Simulation summary

At the r2SCAN level, tetragonal Pd-Nb-In compound Pd2NbIn (P4/mmm) shows a real dielectric function ε_1(633 nm) of -5.3 and an imaginary part of the dielectric constant at a wavelength of 633 nm of 15.

According to r2SCAN, rhombohedral titanium platinum nitride Ti3PtN (R-3c) has a N quadrupolar coupling magnitude of 0.061 MHz and a highest ν_NQR(N) of 0.046 MHz.